Calculated properties

Compound & Symmetry & System & Functional & Remark & Result \\
\hline
the gas-phase reaction WOCl4 → WOCl3 + Cl & - & - & PBE0-D3(BJ) & - & d(W-Cl) to the leaving ligand in the reactant 2.282 angstrom; total Wiberg-Mayer bond order to the leaving ligand 0.89; relaxed force constant of the bond that breaks 235 N/m; total Bader charge of the departing ligand in the reactant complex -0.48 e; vertical bond dissociation energy, electronic energy only 379 kJ mol⁻¹ \\
isolated neutral Xe–W diatomic system & - & lowest electronic state found, classical scattering by the repulsive part of the potential, by centre-of-mass energy & scalar-relativistic r2SCAN & not checked against measurements & momentum-transport cross section for collisions at 100 eV 5.99 Å²; momentum-transport cross section for collisions at 300 eV 3.82 Å²; momentum-transport cross section for collisions at 1000 eV 2.16 Å²; momentum-transport cross section for collisions at 3000 eV 1.21 Å² \\
silicon (Si) & Fd-3m & ordered alloy with Ti substituting for 1 of 16 Si atoms, neutral Si15Ti cell of symmetry F-43m, in shear on (111) along [11-2], other stresses relaxed & r2SCAN & the structure may change to another form before the highest stress & energy increase ΔE relative to the unsheared crystal at 28% shear strain 161.1 meV/atom \\
elementary step cyclo[C(C(CH2)2)CH(O)CHC(CH2)CHCH]* + O* -> cyclo[C(C(CH2)2)CH(O)CHC(CH)CHCH]* + OH* on the Ru(0001) surface & - & - & rev-vdW-DF2 & - & stretched C-H bond length in the TS geometry (bond breaking) 1.54 angstrom; hydrogen-oxygen distance in the activated complex (bond being formed) 1.16 angstrom; transition-state imaginary-mode wavenumber with immobile slab atoms, sign dropped 1236 cm-1; Q_ads^TS (Bader, net) -1.87 e; ZPE(TS) − ZPE(reactant state) -0.19 eV \\
gas-phase GaH2(OH) fragmenting into GaH(OH) and atomic hydrogen & - & - & r2SCAN-D4//ωB97X-D3(BJ) & not checked against measurements & bond strength (BDE, 0 K) 3.22 eV \\
gaseous C3F3 & - & name: trifluoropropargyl radical & PBE0-D3(BJ)//ωB97X-D3(BJ) & this method's mean absolute error is over its lab check's limit & electron affinity (adiabatic) 1.87 eV \\
a-Ta2O5 (4.7 OH/nm²) & - & reaction O-H* + Si(nPr)(OMe)3 → O-Si(nPr)(OMe)2* + MeOH (Si(nPr)(OMe)3 = trimethoxy(propyl)silane), 1.27 nm² cell & HSE06-D3(BJ)//r2SCAN+rVV10 & not checked against measurements; one patch of a glass that a learned potential made; the slab has a lower form & reaction energy from the separated reactants to the separated products, with the surface annealed -1.55 eV \\
C2/Mo3Si(110) (Si-terminated) & - & - & RPBE//rev-vdW-DF2 & the same calculation in rev-vdW-DF2 missed its lab check & E_form using CH4 gas and H2 gas as references 4.11 eV \\
*AlH2 → *AlH + *H over W(110) & - & - & rev-vdW-DF2 & this method puts whole depositions too far uphill & reaction energy at infinite separation of the adsorbed species -0.17 eV \\
isolated neutral Cl–Cs diatomic system & - & lowest electronic state found, spin-unrestricted & scalar-relativistic LDA & unlike r2SCAN's & difference between the numbers of majority- and minority-spin electrons at 1.3 Å 0.00 \\
GeS2 with an amorphous structure & - & one H2 molecule, at one cell's lowest site, centred 3.29 Å from the nearest atom of the undisturbed glass, closest contact H to S 3.15 Å & rev-vdW-DF2 on r2SCAN+rVV10 geometries & not checked against measurements; a learned potential made the glass & solution energy (relative to the free gas, negative if bound) -0.13 eV \\
bare monoclinic ZrO2(-111) substrate & - & ordered monolayer of the amine C4H11N (R-NH2 → RNH2*, R = butyl) & r2SCAN+rVV10 on rev-vdW-DF2 geometries & not checked against measurements; a small difference, which magnifies errors & ΔE_rxn per additional molecule for a coverage change from 2.25 to 4.51 nm⁻² (exothermic if negative) -1.1 eV \\